{"compound": "La2ZnSb4", "space_group": "P-4m2, tetragonal", "method": "r2SCAN+rVV10", "imaginary part of the interband dielectric function at 3 eV": 16, "imaginary part of the interband dielectric function at 5 eV": 8.8}
{"compound": "PaReAl2", "space_group": "P21/m", "method": "r2SCAN meta-GGA", "nearest-neighbour bond length d(Pa–Re) [Å]": 2.61, "nearest-neighbour bond length d(Re–Al) [Å]": 2.66}
{"compound": "TbCu2Si2", "space_group": "I4/mmm, tetragonal", "method": "r2SCAN meta-GGA", "average volume of terbium atoms by Bader partitioning [Å3]": 16.3, "average volume of copper atoms by Bader partitioning [Å3]": 13.8, "average volume of silicon atoms by Bader partitioning [Å3]": 17.0}
{"compound": "LaPdAuGa2", "space_group": "P4/nmm", "method": "r2SCAN meta-GGA", "calculated E_gap with SO coupling [eV]": 0.00}
{"compound": "PtGa2Al", "space_group": "Cmcm, orthorhombic", "method": "r2SCAN meta-GGA", "calculated E_gap with SO coupling [eV]": 0.00}
{"compound": "Mg2NiRh", "space_group": "P4/mmm, tetragonal", "method": "r2SCAN meta-GGA", "mean atomic volume [Å^3/atom]": 14}
{"compound": "Mn6CoIr", "space_group": "Amm2, orthorhombic", "method": "r2SCAN meta-GGA", "formation energy [eV atom⁻¹]": -0.2}
{"compound": "LaScAs2", "space_group": "R-3m, rhombohedral", "method": "r2SCAN meta-GGA", "calculated bandgap energy [eV]": 0.0}